Simulation summary

CoRh2Se4 in Cm was studied in r²SCAN+rVV10, where its energy of formation equals -0.42 eV/atom.